DFT results

the aqueous equilibrium [La(NH3)(H2O)7]³⁺ + H2O ⇌ [La(NH3)(OH)(H2O)7]²⁺ + H⁺ was studied in LC-ωPBE-D3(BJ)/SMD//B3LYP-D4 with no outer waters and a literature proton hydration energy (remark: the same calculation in ωB97M-V/SMD missed its lab check; the method's mean absolute error on like measurements is 4.1 log units), where its −log K_a at 25 °C equals 14.9.
the formation of the [Pt(OH)5(H2O)]⁻ anion by H⁺ release from aqueous [Pt(OH)4(H2O)2] was studied in PBE0-D3(BJ)/SMD//B3LYP-D4 with 12 explicit outer waters (remark: the same calculation in ωB97M-V/SMD missed its lab check; the method's mean absolute error on like measurements is 2.2 log units), where its −log K_a at 25 °C equals 4.3.
the acid dissociation [MoO2(OH)(H2O)3]⁺(aq) ⇌ [MoO2(OH)2(H2O)](aq) + H2O + H⁺(aq) was studied in DLPNO-CCSD(T)/CBS//B3LYP-D4 plus ωB97M-V/SMD solvation with no outer waters and a literature proton hydration energy (remark: the same calculation in ωB97M-V/SMD missed its lab check; the method's mean absolute error on like measurements is 4.4 log units), where its −log K_a at 25 °C equals -3.1.
Within DLPNO-CCSD(T)/CBS//B3LYP-D4 plus ωB97M-V/SMD solvation with no outer waters and a literature proton hydration energy, the dissociation of [Y(H2O)8]³⁺ into [Y(OH)(H2O)7]²⁺ and H⁺ in water (remark: the same calculation in ωB97M-V/SMD missed its lab check; the method's mean absolute error on like measurements is 4.4 log units) is found to have a −log K_a at 25 °C of 8.3.